{"formula": "SiO2 on (110)-oriented Si", "case": "Si atom (bonded to 4 O at 1.60 to 1.62 Å; 3.9 Å into the amorphous SiO2 from the interface) in a stack", "xc": "HSE06 hybrid DFT", "remark": "one small model of the interface", "intrinsic-atomic-orbital (IAO) charge of Si (ground state) [e]": 1.85}